Computed values

rutile GeO2, nearest-neighbor V_{Ge}–Sb_{Ge} pair, charge -2, spin 1/2, about C1 symmetry, nucleus: Ge with 6 O at 1.74 to 1.96 Å, 1.91 Å from the atom with the most spin | DD-PBE0 on HSE06 geometries | CQ(⁷³Ge): 37.2 MHz | integrated spin magnetization in the atom's Voronoi volume: -0.007 electrons